[HSE06 (relaxed in HSE06)] interstitial molecular O2 in low-density amorphous InGaZnO4 (ρ = 5.53 g/cm³), mean over near-void sites (remark: a learned potential made the glass; not checked against measurements, and a related check on crystals missed): (0/2−) thermodynamic transition level below the conduction band edge = 0.37 eV, (0/−) thermodynamic transition level below the conduction band edge = 0.46 eV, (−/2−) thermodynamic transition level below the conduction band edge = 0.27 eV